crystal	space group	method	volume [Å³/atom]
orthorhombic TaNbW<sub>6</sub>Si<sub>6</sub>Ge<sub>2</sub>	Fmm2	GGA-PBEsol	15.0